First-principles data

DFT (PBEsol) gives Pd2AgSn2(10-10) surface (P-3m1, no. 164) (3.9 Å film) an E_surf of 1.3 J m-2.
DFT (r2SCAN) predicts that LaCoAl(010) surface (C2/m, no. 12) (6.6 Å film) has an E_surf of 1.3 J m-2.